Computed values

tetragonal CaMnFeSi₂ (space group I4̄m2), Al_Fe defect, substitution level 1/5 by r²SCAN -> electronic density of states near the Fermi level (within about 0.4 eV) 0.521 states/eV per atom, near-EF spin polarization -4.49 %, net magnetic moment of the simulation cell (spin only) 21.59 μ_B, largest on-site spin moment 3.147 μ_B
La6IrP2Se3 (space group P-1), neutral H interstitial, 36-atom cell by r²SCAN -> electronic density of states near the Fermi level (within about 0.4 eV) 0.488 states/eV per atom
hexagonal Ti₂Sn (space group P6₃/mmc) by TM -> electronic density of states near the Fermi level (within about 0.4 eV) 0.880 states/eV per atom
orthorhombic Ti₄N (space group Cmmm), neutral Nᵢ defect, 30-atom simulation cell by HSE -> electronic density of states near the Fermi level (within about 0.4 eV) 0.462 states/eV per atom
cubic Ca₃GaN (space group Pm3̄m) by mBEEF -> electronic density of states near the Fermi level (within about 0.4 eV) 0.633 states/eV per atom
hexagonal Zr₄SnPN₂ (space group P6̄m2), neutral v_Sn defect, 32-atom simulation cell by GGA-PBEsol -> electronic density of states near the Fermi level (within about 0.4 eV) 0.402 states/eV per atom
tetragonal La₈Sn₅Te (space group I4̄), neutral v_Sn defect (site 2 of 2), 28-atom simulation cell by r2SCAN+SOC -> electronic density of states near the Fermi level (within about 0.4 eV) 0.913 states/eV per atom
W2Mo7Pt3 (space group Pm), Zr substituting for W (site 2 of 2), 1 in 4 by HSE -> electronic density of states near the Fermi level (within about 0.4 eV) 0.642 states/eV per atom